Computed values

At the G0W0 with spin-orbit coupling level, Cs2O3Zr [Cmcm] shows a computed band-gap energy of 6.1 eV.

At the r²SCAN level, S2Sr [C2/c] shows a formation enthalpy of -1.6 eV per atom.

At the r²SCAN+rVV10 level, Br3Rb [R-3m] shows a mean refractive index change per unit pressure of 55.74 10⁻³ per GPa, a max. AOFM for longitudinal acoustic waves of 149.39 10⁻¹⁵ s³/kg and a highest value of the Brillouin figure n⁷p²/(ρv) of 1576 10⁻⁹ m² s/kg.

At the the Bethe-Salpeter equation (on r²SCAN's bands) level, BrPSe [P2_1/c] shows a total oscillator strength of the lowest bright exciton of 0.51 per nm³, an energy of the lowest singlet exciton relative to the lowest triplet of 237.6 meV, a f_osc (first bright exciton, optimal polarization) of 1.5 per nm³, a BSE binding energy of the lowest singlet exciton of 0.519 eV and a first bright exciton energy above S1 of 137 meV.

At the r²SCAN level, CuLiO2Pd [Cmcm] shows a density of 6.90 g/cm3, a formation energy ΔEcp relative to the most competing phases of 23 meV atom⁻¹, a cohesive energy per atom of 4.09 eV per atom and an electronic DOS g(EF) of 0.30 per eV per atom.

According to r²SCAN+U, fluorite-type F2Mg has a density of 3.47 g/cm3. Experiment gives F2Mg (P42/mnm) a density of 3.18 g/cm³ (Irtran 1).

According to r²SCAN, hexagonal H3O3Y [P6_3/m] has a frequency of the highest optical mode at q = 0 neglecting LO–TO splitting of 3800 1/cm, a frequency of the most intense IR-active mode of 167 1/cm, a relative contribution of the strongest band to the total infrared intensity of 44 %, a maximum IR mode intensity of 1377 km/mol per formula unit and a total integrated infrared absorption intensity per unit volume of 51.80 km/mol per Å³.

According to PBEsol against the same mixture, half-Heusler BiNiY (compare: mixture) has a ΔE vs. competing-phase mixture (PBEsol) of -89 meV atom⁻¹.